DFT results

[rev-vdW-DF2] cyclo[CH(SiI)CHCHCHCH]* on Si-terminated HfSi(210) (b < c < a setting) (remark: some starts fell apart, so it may be short-lived): shortest I-Hf distance (adsorbate I, surface Hf) = 2.94 angstrom, shortest adsorbate-surface Si-Si bond length = 2.35 angstrom, shortest Si-Hf distance (adsorbate Si, surface Hf) = 2.59 angstrom, shortest C-Hf distance (adsorbate C, surface Hf) = 2.75 angstrom, intramolecular I–Si bond length of the adsorbed species = 2.81 angstrom, intramolecular Si–C bond length of the adsorbed species = 1.98 angstrom